DFT results

monoclinic Mg2RhSi2 (C2/m, #12)
functional: r2SCAN
shear modulus: 47 GPa
Young modulus: 123 GPa